Simulation summary

| formula | case | theory | remark | iridium 4f7/2 electron binding energy below the Fermi level after calibration against a single experimental peak [eV] | Ir 4f7/2 binding energy shift relative to the substrate peak [eV] |
|---|---|---|---|---|---|
| clean Ir(111) surface | surface Ir atom (bonded to 9 Ir, and to B of the adsorbate; 0.1 Å above the adsorbate-free surface's top heavy atom) beside intact adsorbed BCl3, coverage 0.98 per nm² | RPBE ΔSCF on r²SCAN+rVV10 geometries | its lab check passed, but had no case like this; at best metastable, as a reacted form is lower | 60.38 | -0.43 |